Calculated properties

With LDA, we obtain for SnPbSeTe in No. 123 (-1.5% (001) biaxial strain) a mean atomic volume of 28.2 Å3/atom.

With Stillinger-Weber (force field), we obtain for Cd2HgZnSe4 in Cm (-2% biaxial strain in the (001) plane) a mean atomic volume of 25.9 Å3/atom.

Calculations on HfFe₂SrO₆ in No. 146 (+2% (0001) biaxial strain) with mBJ yield a magnetic moment per atom of 0.00 μB per atom.

With PBEsol, we obtain for AlGaP₂ in No. 31 (+3% (001) biaxial strain) an a-axis length of 3.974 Å, a length of lattice vector b of 7.946 Å, a length of lattice vector c of 5.289 Å, a theoretical density of 3.155 g/cm3, an average nearest-neighbor distance of 2.382 Å and a smallest first-neighbour distance of aluminum of 2.387 Å.